1. CuLuO3 (space group Cmcm, no. 63): r²SCAN+U+rVV10 volume 11 Å³/atom
2. AlAu6Se2 (space group C2, no. 5): r²SCAN volume 21 Å³/atom
3. VTaLa2O6 (space group P21/c, no. 14): r²SCAN volume 13 Å³/atom
4. Pt3In5 (space group C2/m): the RPA on formation and cohesion (on r²SCAN's orbitals) cohesive energy by the RPA 4.17 eV per atom